Computed values

When Ca8 Co1 [Fm-3m, no. 225] (+1.5% [110] uniaxial strain) is calculated with HSE06 (remark: doubtful), the density of states within about 0.2 eV of the Fermi energy is 0.591 states/eV per atom.